Calculated properties

HSE06 run on Mg3LaSc2 (P4/mmm) finished: volume per atom = 25.9 Å^3/atom
MACE-MPA-0 (machine-learned potential) run on CdMnS2 (Cm) finished: volume per atom = 24.3 Å^3/atom
MACE-MPA-0 (machine-learned potential) run on YRh2GeP (I4mm) finished: B0 = 140 GPa
PBEsol run on Pt2In3 (P-3m1), uniaxial ε_[11-20] = -3%, ε⊥ = 0 finished: electronic DOS in a window of about ±0.2 eV centered on the Fermi energy = 0.235 states/eV per atom, uniaxial stress (tension positive) = -5.619 GPa